rev-vdW-DF2 gives chlorine atom adsorbed on Al-terminated θ-CuAl<sub>2</sub>(001) precovered with H at 19.2 per nm² (slab cell with a surface area of 1.46 nm²) (remark: the surface itself rearranges) a d<sub>min</sub>(Cl–Al), adsorbate Cl to surface Al of 2.16 Å.